Simulation summary

[HSE06] HfZrO4 (P21), interstitial As, an ordered alloy, with the pure elements as reservoirs (remark: a lower state may be missing; an unsure finite-size correction; not checked against measurements): defect formation energy at the valence band maximum (q = +5) = -6.76 eV
[r²SCAN with HSE06 band edges] baddeleyite (ZrO2), substitutional tantalum on the zirconium site, under the most favourable growth conditions for the dopant, Δμ_Ta = -0.09 eV and Δμ_Zr = -2.66 eV relative to the elemental phases (remark: not checked against measurements): defect formation energy at the valence band maximum (q = +1) = -3.91 eV, defect formation energy at the valence band maximum (q = -1) = 5.68 eV, formation energy with the Fermi level at midgap = -1.31 eV
[r²SCAN with HSE06 band edges] alpha-Al2O3, iron interstitial, growth conditions chosen to minimise the dopant's formation energy, Fe chemical potential 0 eV referenced to the element (remark: a lower state may be missing; not checked against measurements): defect formation energy at the valence band maximum (q = +2) = -2.62 eV, defect formation energy at the valence band maximum (q = +1) = 2.33 eV, defect formation energy at the valence band maximum (q = 0) = 8.86 eV, defect formation energy at the valence band maximum (q = -1) = 17.16 eV, defect formation energy at the valence band maximum (q = -2) = 24.16 eV, defect formation energy at the valence band maximum (q = -3) = 32.74 eV
[r²SCAN with HSE06 band edges] ceria (CeO2) (Fm-3m), substitutional arsenic on the oxygen site, under the most favourable growth conditions for the dopant, Δμ_As = 0 eV and Δμ_O = -3.28 eV relative to the elemental phases (remark: not checked against measurements): defect formation energy at the valence band maximum (q = +4) = -5.15 eV, defect formation energy at the valence band maximum (q = +3) = -3.23 eV, defect formation energy at the valence band maximum (q = +2) = -0.35 eV